Simulation summary

At the SevenNet-l3i5+D3(BJ) (machine-learned potential) level, Al3GaO6 (space group No. 148) shows an enthalpy of formation of -2.80 eV/atom. At the PBE level, Ni6CoMn (space group No. 123) (remark: doubtful: it includes the strain energy of another functional's geometry) shows an enthalpy of formation of -0.03 eV/atom. According to PBEsol, Zn2SnMgO4 (space group No. 6) has an enthalpy of formation of -1.65 eV/atom. At the PBE level, CoFe2Y (space group No. 166) shows an enthalpy of formation of -0.11 eV/atom. According to LAK, FeSnSr2O6 (space group No. 225) has an enthalpy of formation of -2.40 eV/atom. At the PBEsol level, GaCuCoSb (space group No. 26) shows an enthalpy of formation of -0.07 eV/atom. According to PBE+D3(BJ)-ATM, NbZrO4 (space group No. 123) has an enthalpy of formation of -2.86 eV/atom. At the r2SCAN level, Pt3Ti2Zr2Si5 (space group No. 5) shows an enthalpy of formation of -0.57 eV/atom. At the LAK level, GeSb2S4 (space group No. 160) (remark: doubtful: it includes the strain energy of another functional's geometry) shows an enthalpy of formation of -0.16 eV/atom. According to PBE+U, NiHg3O4 (space group No. 186) has an enthalpy of formation of -0.56 eV/atom. At the vdW-DF-C09 level, MgPbO2 (space group Amm2) (remark: doubtful: it includes the strain energy of another functional's geometry) shows an enthalpy of formation of -1.75 eV/atom. At the MACE-MPA-0 (machine-learned potential) level, FeVB8 (space group No. 10) shows an enthalpy of formation of -0.28 eV/atom. According to PBEsol, Cd3S2Te (space group P3m1) has an enthalpy of formation of -0.50 eV/atom. According to PBEsol, AlAg3 (space group No. 139) has an enthalpy of formation of -0.10 eV/atom. At the PBEsol level, PbK2ClF6 (space group No. 225) shows an enthalpy of formation of -1.89 eV/atom. According to PET-OMAD-S (machine-learned potential), ReNbTe4 (space group No. 187) (remark: doubtful: it includes the strain energy of another functional's geometry) has an enthalpy of formation of -0.11 eV/atom. At the r2SCAN level, SnSi3C4 (space group No. 38) shows an enthalpy of formation of 0.03 eV/atom. According to PET-OMat-S (machine-learned potential), InAl3N4 (space group No. 215) has an enthalpy of formation of -1.02 eV/atom. According to LDA, CSi5 (space group C2/m) has an enthalpy of formation of 0.27 eV/atom. At the PBE+U level, TaGdCa2O6 double perovskite shows an enthalpy of formation of -3.58 eV/atom. At the PBEsol level, Cr4Nb4CN3 (space group No. 38) shows an enthalpy of formation of -0.79 eV/atom. At the PBEsol level, Sn6CSi3 (space group Cm) shows an enthalpy of formation of 0.38 eV/atom. At the PBEsol level, Cs4Sn3S3 (space group Fmm2) shows an enthalpy of formation of -0.64 eV/atom. According to PBE, Al2Ga3ScAs6 (space group No. 156) has an enthalpy of formation of -0.47 eV/atom.